## β-Si3N4(0001) with 6.0 NH2 and 6.0 NH per nm², reaction N-SiH(NH2)(NMe2)* + NH3 → N-SiH(NH2)2* + HNMe2 (co-reactant's ligand exchange; following N-H* + SiH(NMe2)3 → N-SiH(NMe2)2* + HNMe2 and then N-SiH(NMe2)2* + NH3 → N-SiH(NH2)(NMe2)* + HNMe2; the grafted Si is bonded to one NH of the surface), 1.50 nm² cell
r2SCAN+rVV10 results
calculated E_LUMO − E_HOMO of the thin slab before the step (surface states counted): 3.78 eV
calculated thin-slab band gap with surface states for the product surface after any gaseous product has desorbed: 3.68 eV

## amorphous SiO2 with 2.1 OSiMe3 and 2.1 OH per nm², etch step (*O)3Si(OSi(CH3)3) + HF(g) + NH3(g) → (*O)2SiF(OSi(CH3)3) + *OH + NH3(g) (HF breaking the Si-O back bond, with NH3 as the proton's relay), at the Si that starts bonded to O at 1.59, O at 1.61, O at 1.65 and O at 1.65 Å, whose 1.61 Å bond breaks, 1.45 nm² cell
HSE06-D3(BJ)//r2SCAN+rVV10 results
remark: one patch of a glass that a learned potential made; one site of one small amorphous model
calculated thin-slab energy gap before the reaction step, taking surface states into account: 6.50 eV
position of the slab's highest filled level prior to reaction, with the vacuum level set to zero: -7.68 eV
E_LUMO − E_vac of the slab before reaction: -1.18 eV
calculated E_LUMO − E_HOMO of the reacted thin slab (surface states counted, any gas product removed): 6.62 eV
slab HOMO energy vs. vacuum after reaction, with any gas-phase product removed: -7.72 eV
bottom of the slab's unoccupied states relative to vacuum at the end of the step, with any evolved gas removed: -1.10 eV

## Si(111) with a single hydrogen atom chemisorbed on each first-layer silicon atom, etch step (*Si)2SiBr2 → the surface without it + SiBr2(g) (SiBr2 leaving; once the site has reacted with 1 HBr), supercell cross-section 1.15 nm²
HSE06-D3(BJ)//r2SCAN+rVV10 results
remark: its k-points omit Γ, so the gap may be too wide; the saddle may be that of another motion
calculated electronic gap of the thin slab model at the TS geometry, counting surface states: 1.05 eV

## hydroxylated α-Al2O3(0001) surface bearing 15.3 bridging OH per nm², reaction O-H* + Al(iPr)3 → O-Al(iPr)2* + C3H8 (first ligand exchange), slab area 1.37 nm² per cell
HSE06-D3(BJ)//r2SCAN+rVV10 results
calculated E_LUMO − E_HOMO of the thin slab before the step (surface states counted): 5.65 eV
ε_HOMO of the starting slab relative to the vacuum level: -6.32 eV
vacuum-referenced LUMO level of the slab prior to the reaction: -0.67 eV
calculated thin-slab band gap with surface states for the product surface after any gaseous product has desorbed: 4.66 eV
slab HOMO energy vs. vacuum after reaction (any gas-phase product removed): -5.77 eV
lowest unoccupied orbital energy of the slab on the vacuum scale after the step, once any gaseous product has left: -1.10 eV

## bare (100) surface of Si0.5Ge0.5, p(2×2) reconstructed with tilted dimers, etch step CH3Cl(g) → CH3 (on 1 Ge) + Cl (on 1 Si) (CH3Cl breaking its C-Cl bond), supercell cross-section 1.22 nm²
HSE06-D3(BJ)//r2SCAN+rVV10 results
remark: its k-points omit Γ, so the gap may be too wide; one random arrangement of the alloy
calculated thin-slab energy gap before the reaction step, taking surface states into account: 0.92 eV
position of the slab's highest filled level prior to reaction, with the vacuum level set to zero: -5.42 eV
E_LUMO − E_vac of the slab before reaction: -4.51 eV
calculated electronic gap of the thin slab model at the TS geometry, counting surface states: 0.97 eV
calculated post-reaction thin-slab bandgap (products adsorbed, surface states included): 0.79 eV

## (-111) surface of monoclinic ZrO2, hydroxylated with 4.5 bridging OH per nm², reaction O-Zr(OMe)3* + H2O → O-Zr(OH)(OMe)2* + MeOH (co-reactant's ligand exchange; following O-H* + Zr(OMe)4 → O-Zr(OMe)3* + MeOH; the grafted Zr is bonded to two O of the surface), slab area 1.33 nm² per cell
HSE06-D3(BJ)//r2SCAN+rVV10 results
calculated E_LUMO − E_HOMO of the thin slab before the step (surface states counted): 5.54 eV
ε_HOMO of the starting slab relative to the vacuum level: -6.83 eV
vacuum-referenced LUMO level of the slab prior to the reaction: -1.29 eV
calculated E_gap (thin slab, incl. surface states, TS): 5.54 eV
calculated thin-slab band gap with surface states for the product surface after any gaseous product has desorbed: 5.54 eV
slab HOMO energy vs. vacuum after reaction (any gas-phase product removed): -6.84 eV

## H-Ge(100) surface (2×1, 1 H on each dimer atom), etch step (*Ge)2(*GeH)Ge• + SF4(g) → (*Ge)2(*GeH)GeF + SF3(g) (the dangling bond taking F from SF4), supercell cross-section 1.28 nm²
HSE06-D3(BJ)//r2SCAN+rVV10 results
remark: a structure isn't fully relaxed; its k-points omit Γ, so the gap may be too wide
calculated E_LUMO − E_HOMO of the reacted thin slab (surface states counted, any gas product removed): 1.75 eV
slab HOMO energy vs. vacuum after reaction, with any gas-phase product removed: -5.41 eV
bottom of the slab's unoccupied states relative to vacuum at the end of the step, with any evolved gas removed: -3.66 eV